DFT results

Task: estimate the r²SCAN result for AlFeNiTa (space group F-43m) (in the unit cell of TaFeIrAl) (remark: without LO-TO splitting).
Answer: highest phonon wavenumber at q = 0 (without LO–TO splitting) 280 cm-1

Q: What does PET-OMat-S (machine-learned potential) give for AlGa3P3Sb (space group R3m) (remark: without LO-TO splitting)?
A: The highest phonon wavenumber at q = 0 (without LO–TO splitting) is 419 cm-1.